DFT results

At the r2SCAN+rVV10 level, Zr2CuSb3 (P-4m2, No. 115) shows a heat of formation of -0.55 eV atom⁻¹.

At the LDA level, Er2NiBi2 (P-4m2, No. 115) shows a heat of formation of -0.78 eV atom⁻¹.

At the PBE level, LaZrNb8 (P4/nmm, No. 129) shows a heat of formation of 0.04 eV atom⁻¹.

According to r²SCAN, CaLuRh2 (Fm-3m) has a heat of formation of -0.67 eV atom⁻¹.